Computed values

## the gas-phase reaction Be(OEt)2 → BeH(OEt) + MeCHO
transition-state theory on r2SCAN-D4//PBE0-D3(BJ) results
remark: not checked against measurements; the saddle lies below the separated products
log10(k∞/s⁻¹) at 200 °C: -6.6
log10(k∞/s⁻¹) at 300 °C: -3.0
log10(k∞/s⁻¹) at 400 °C: -0.5

## hexagonal close-packed Na, after r2SCAN structural relaxation
HSE results
average Fermi velocity: 11.7 ×10⁵ m/s

## gas-phase dissociative ionization e⁻ + SiEtF → SiEt + F⁺ + 2 e⁻
PBE0-D3(BJ)//ωB97X-D3(BJ) results
remark: not checked against measurements
thermodynamic threshold energy at 0 K: 23.52 eV

## amorphous Al2O3 between W(110) electrodes with 6.2 more O per nm², interstitial O (3.3 Å into the electrode from the electrode's outer plane; nearest its centre are O at 0.0 Å, W at 2.0 Å and W at 2.0 Å) in a stack
PBEsol on r2SCAN geometries results
remark: atoms' shifts narrowly missed their lab check; one small model of the interface; the stack has a lower, rebuilt form
initial-state W 4f core-level shift (CLS) in binding energy due to the defect for a single atom at 3.2 Å from its centre (higher in value of 2 inequivalent sites there): 0.03 eV
mean initial-state W 4f core-level shift (CLS) in binding energy due to the defect for 4 atoms at 3.6 Å from its centre: 0.03 eV
defect-induced initial-state W 4f CLS of a single atom at 3.7 Å from the centre of the defect: -0.01 eV
mean initial-state W 4f core-level shift (CLS) in binding energy due to the defect for 2 atoms at 3.8 Å from its centre: 0.01 eV
defect-induced initial-state W 4f CLS of a single atom at 3.9 Å from the centre of the defect: -0.02 eV